| Formula | Symmetry | System | Theory | Calculated band gap [eV] |
|---|---|---|---|---|
| CoNi₃Cu₂ | P3m1, #156 | (11-20)-oriented surface, 6.2-Å-thick slab | HISS | 0.00 |
| CaRhSi | P4/nmm, #129 | (100)-oriented surface, 14.3-Å-thick slab | DFT-LDA | 0.00 |
| La₂Pt₂SbP | P3m1, #156 | (11-20)-oriented surface, 4.4-Å-thick slab | HSE | 0.70 |
| Sc3AsSeS | Imm2 | - | BEEF-vdW | 0.00 |
| Zn4Cd6SeSTe8 | P1 | - | r²SCAN | 1.31 |
| OsSbTe | P21/c | (100) surface, 12.1 Å film | HSE03 | 0.44 |
| ZrRh₃Ge₂ | P6₃/mmc, #194 | (10-10)-oriented surface, 11.0-Å-thick slab | r2SCAN+SOC | 0.00 |
| YWO₄ | Cmmm, #65 | (010)-oriented surface, 13.8-Å-thick slab | HSE | 0.00 |
| Pt₃Ni₂Au | P4/mmm, #123 | (110)-oriented surface, 7.7-Å-thick slab | PBEsol+DMFT | 0.00 |
| Hf₂Ru₆C | Fm-3m, #225 | (111)-oriented surface, 4.6-Å-thick slab | PBEsol+DMFT | 0.00 |
| Mg₃La₃PdIn₂ | P-62m, #189 | - | r2SCAN+SOC | 0.00 |
| AgBr₃ | R-3m, #166 | - | HSE | 1.25 |